Calculations on BeLiBN2 (P2/m) with r2SCAN meta-GGA yield a theoretical density of 2.53 g/cm3, an energy relative to competing phases of 53 meV atom⁻¹ and a cohesive energy of 5.33 eV/atom. With r2SCAN+U+rVV10, we obtain for Mn2Rb3Br7 (P6_3) a theoretical density of 3.66 g/cm3 and an energy relative to competing phases of 23 meV atom⁻¹. With r2SCAN+rVV10, we obtain for Sc2BaF8 (Cmmm) a theoretical density of 3.12 g/cm3, an energy relative to competing phases of 79 meV atom⁻¹ and a cohesive energy of 5.84 eV/atom. Calculations on Sn2Ni3Lu (P-62m) with r2SCAN meta-GGA yield a theoretical density of 9.67 g/cm3, an energy relative to competing phases of 34 meV atom⁻¹, a cohesive energy of 4.53 eV/atom and a density of states at the Fermi level of 0.57 per eV per atom.